uncovered (111) face of copper, surface Cu atom (bonded to 9 Cu, and to N of the adsorbate; 0.3 Å above the adsorbate-free surface's top heavy atom; one of 2 alike) beside intact adsorbed Zr(NMe2)4, coverage 0.67 × 10¹⁴ cm⁻²
functional: PBEsol ΔSCF on r2SCAN+rVV10 geometries
remark: its lab check passed, but had no case like this
BE(Cu 2p3/2) relative to the Fermi edge with single-line experimental calibration: 932.60 eV
Cu 2p3/2 chemical shift referenced to the substrate's own Cu 2p3/2 line: -0.21 eV

bare, unpassivated (111) Cu2O, surface Cu atom (bonded to H and O, and to Si of the adsorbate; 0.6 Å below the adsorbate-free surface's top heavy atom; one of 2 alike) beside reacted Si2H6 (split into SiH3 (on Cu and O) and SiH3 (on Cu)), coverage 0.81 × 10¹⁴ cm⁻²
functional: r2SCAN ΔSCF on r2SCAN+rVV10 geometries
remark: its lab check passed, but had no case like this; another termination may be more stable; the surface is metastable, as it has a lower form; includes a rearrangement of the slab; its calibration, in a metal, may not carry over; other products may be lower; less sure for a transition metal in a compound
Cu 2p3/2 BE (vs. E_vac of the adsorbate-free surface, one-point calibration to experiment): 938.29 eV